Computed values

DFT (r2SCAN) run on hydrogen at the coincidence-lattice interface of rhodium (111) with the (0001) face of β-phase Si3N4, solute coverage 1 atom per 1.56 nm², 25:3 coincidence cell, 30° rotation, Si3N4 strained 2% and 2% (remark: not checked against measurements; an idealized interface, with no sites tried inside the Si3N4; the host has moments that may be an artifact; includes a transfer of charge that parted faces wouldn't have) finished: ΔE_FS of an interstitial solute, bulk Rh site to Si3N4 fracture surface (negative if bound) = -1.34 eV
DFT (r2SCAN) run on H at the Σ7 (321)[-111] symmetric tilt grain boundary in fcc Rh, one solute atom per 0.81 nm² (remark: not checked against measurements; the host has moments that may be an artifact) finished: ΔE_seg,FS from interstitial bulk Rh, minimum-energy site on either fracture surface, negative if bound = -0.92 eV
DFT (r2SCAN) run on N at the coincidence interface of Rh(111) with TiN(001), one solute atom per 1.00 nm², matched at 16:11 surface cells, rotated by 4.3°, TiN strained by 2.4% and -0.8% (remark: not checked against measurements; an idealized interface, with no sites tried inside the TiN; the host has moments that may be an artifact) finished: free surface segregation energy, bulk Rh interstitial site → Rh fracture surface (negative when surface-bound) = -2.23 eV
DFT (r2SCAN) run on coherent Rh(111)/Ru(0001) interface doped with B, 1 solute per 0.75 nm², 1:1 surface unit cell match, twist angle 0°, Ru strain -0.6% and -0.6% (remark: not checked against measurements; an idealized interface, with no sites tried inside the Ru; the host has moments that may be an artifact; the conductor would break within itself first) finished: free surface segregation energy, bulk Rh interstitial site → Rh fracture surface (negative when surface-bound) = -0.33 eV